First-principles data

1. alpha-BiB3O6 (C2): r2SCAN energy of formation -2.3 eV per atom